* Cd-substituted GaSb (F-43m, 3.12% Cd occupancy on the Ga site, 5.5×10²⁰ cm⁻³), periodic doping, neutral charge state, lattice vectors held at pristine r2SCAN+rVV10 values, SOC off: r²SCAN (remark: the same calculation in HSE06 missed its lab check) calculated change in the band gap on doping (between the host-like band edges) -0.025 eV
* gaseous NiF(iPr-amd), name: (N,N'-diisopropylacetamidinato)fluoronickel: binary-encounter-Bethe (BEB) theory on G0W0 levels//ωB97X-D3(BJ) (remark: not checked against measurements) total electron-impact ionization cross section at 10 eV 0.296 Å², total electron-impact ionization cross section at 12 eV 0.856 Å², total electron-impact ionization cross section at 15 eV 3.19 Å², total electron-impact ionization cross section at 20 eV 9.12 Å², total electron-impact ionization cross section at 30 eV 18.4 Å², total electron-impact ionization cross section at 50 eV 27.0 Å²
* H interstitial close to the Si(001)/Si2N2O interface, host a-Si2N2O, depth from interface 1: 0.8 Å, bonded neighbors: 1 Si at q = +1, 1 Si at q = -1: HSE (remark: one site in one model) net spin moment (charge state 0) 1 μB, length of the H atom's shortest bond, to Si (charge state 0) 1.467 Å, intrinsic atomic orbital (IAO) charge of the H atom (charge state 0) -0.14 e, largest Hirshfeld spin of one atom, on Si (charge state 0) 0.29 μB
* amorphous SiO2 with 4.1 OH per nm², surface O atom (bonded to H and Si, and to Nb of the adsorbate; level with the adsorbate-free surface's top heavy atom) beside the adsorbed product of the step O-H* + O-NbF4* → (O)2NbF3* + HF (earlier: NbF5 monomer binds at O-H and loses F as HF), coverage 0.69 per nm²: r2SCAN ΔSCF on r2SCAN+rVV10 geometries (remark: its lab check passed, but had no case like this; one small patch, and a learned potential made the glass; the surface is metastable, as it has a lower form; the product may have lower forms) core-level O 1s binding energy (from the vacuum level of the adsorbate-free surface, calibrated to one measured line) 540.04 eV, core-level O 1s binding-energy shift (relative to the substrate's own line) 1.84 eV, initial-state part of the O 1s shift (relative to the substrate's own line) 1.32 eV, final-state (screening) part of the O 1s shift (relative to the substrate's own line) 0.52 eV
* 4H-carborundum, Ti dopant on a Si site complexed with a Mg dopant on a Si site, 4H host, 0 charge state, spin-1 center on two quasi-cubic Si sites, symmetry close to C1: PBEsol on HSE06 geometries (remark: the ground state is unsure) net spin on all the C atoms 1.73 electrons, net spin on all the Mg atoms 0.08 electrons, net spin on all the Si atoms 0.14 electrons, net spin on all the Ti atoms 0.04 electrons
* MoSi2 (moly disilicide) in I4/mmm, tetragonal, Zr dopant on a Mo site: RPBE on r2SCAN geometries (remark: not checked against measurements; may not be converged with the cell's size) solution energy (against bulk Zr and bulk Mo) 1.06 eV
* ZnS (zinc monosulfide) in F-43m, cubic, Zn-site Li in the core of the 30° Zn-core Shockley partial, Burgers vector 1/6⟨112⟩, line along ⟨110⟩, glide plane (111), core structure: glide set, unreconstructed, one defect per 15.2 Å of line: HSE06 on r2SCAN geometries (remark: not checked against measurements) most stable charge state (at the core, Fermi level at mid-gap) -1 e, most stable charge state (in the bulk, Fermi level at mid-gap) -1 e
* SiCl2* → SiCl* + Cl* on O-precovered Co/Si-terminated CoSi(100) (10.2 O/nm²), simulation cell of 1.17 nm² in the surface plane: harmonic transition-state theory on RPBE//rev-vdW-DF2 (remark: the saddle has no imaginary mode on a rigid slab; the surface itself rearranges; counts from the reactant's rearranged layer; may include a further rebuilding of the surface; any barrier to entering the layer is left out) log10 of the reaction probability per collision from the gas (300 °C, if the layer doesn't block it) 0.0
* monoclinic zirconium(IV) oxide in P2_1/c, monoclinic, Sr dopant on a Zr site complexed with a C dopant on an O site, charge -1, spin 1/2, on the O site with 3 Zr at a mean 2.09 Å, about C1 symmetry, nucleus: Sr with 6 O at 2.29 to 2.50 Å, part of the defect, 2.9 Å from the atom with the most spin: r2SCAN on HSE06 geometries quadrupole coupling eQVzz/h of ⁸⁷Sr 68.5 MHz, net spin on the atom (in its Voronoi cell) 0.001 electrons
* hydroxylated α-Al2O3(0001), with 15.3 bridging OH per nm², reaction O-H* + O-Sn(OH)3* → (O)2Sn(OH)2* + H2O (condensation; following O-H* + SnCl4 → O-SnCl3* + HCl and then O-SnCl3* + H2O → O-SnCl2(OH)* + HCl and then O-SnCl2(OH)* + H2O → O-SnCl(OH)2* + HCl and then O-SnCl(OH)2* + H2O → O-Sn(OH)3* + HCl; the grafted Sn is bonded to one O and two OH of the surface), 1.37 nm² cell: rev-vdW-DF2//r2SCAN+rVV10 (remark: not checked against measurements) reaction energy (to the separated products) 1.37 eV, reaction energy (to the separated products, at the best site found) 1.09 eV, reaction energy (to the adsorbed products, before desorption) 0.37 eV, desorption energy of the gaseous product 1.00 eV
* bare Mo(110), C atom (bonded to 3 H and C; C-C 1.52 Å) of intact adsorbed Ru(EtCp)2, coverage 0.89 per nm²: r2SCAN+rVV10 (remark: partly dissociated, with a bond stretched by over 18%) shortest bond length C-H 1.09 Å, longest bond length C-H 1.10 Å, height above the adsorbate-free surface's top heavy atom 3.7 Å
* amorphous phase of In-Ga-Zn-O with 1:1:4 cation stoichiometry, O atom (bonded to 1 In, 1 Ga and 2 Zn at 1.90 to 2.17 Å), non-defective cell, melt-quench realization 6: r2SCAN with semicore states (remark: such values missed their lab check; a learned potential made the glass) quadrupole coupling C_Q of ¹⁷O 3.63 MHz
* calcium and niobium co-doped tetragonal-phase HfO2 (P42/nmc), at 3.12% and 6.25% of cation sites, respectively, zero stress, one Hf29Nb2CaO64 special quasirandom structure (SQS): HSE06 on r2SCAN+rVV10 geometries (remark: the same calculation in r2SCAN+rVV10 missed its lab check; the tetragonal cell is distorted, and is tetragonal only on average) energy relative to the polar Pca21 phase 45.3 meV per formula unit
* InAl3As4 in P-43m, Ni on Al's site, an ordered alloy: r2SCAN with HSE06 band edges (remark: a charge may not be stable; this method missed its lab check) highest stable charge 1 e
* gas-phase oxidative addition Rh(MeCp) + HBr → RhH(MeCp)Br: ωB97X-D3(BJ) Br-H distance (broken bond, in the product) 2.76 Å, Br-H Mayer bond order (broken bond, in the product) 0.03, Rh-Br distance (new bond in the product) 2.38 Å, Rh-Br Mayer bond order (new bond in the product) 0.88, Rh-H distance (new bond in the product) 1.56 Å, Rh-H Mayer bond order (new bond in the product) 0.90
* reaction Ru(C2H5)Cp(CO)2* → Ru(C2H5)Cp(CO)* + CO* on Ru(10-15) precovered with 8.9 O per nm², simulation cell of 1.69 nm² in the surface plane: harmonic transition-state theory on r2SCAN+rVV10//rev-vdW-DF2 (remark: the same calculation in rev-vdW-DF2 missed its lab check on clean surfaces' barriers; the layer rearranges into a higher form than its reference, and a lower one may exist; the layer has a lower arrangement that the search missed; the barrier may be too high, as the path starts above the reactants' lowest state; the search may have missed a lower arrangement of the layer; may be too fast, as any rise to the separated fragments isn't counted) log10 of the forward rate constant in s⁻¹ (200 °C) 3.4, log10 of the forward rate constant in s⁻¹ (300 °C) 5.1, log10 of the forward rate constant in s⁻¹ (400 °C) 6.2